Calculated properties

## FrKAgAuTe2 [P3m1]
PBEsol results
E_f: -0.60 eV/atom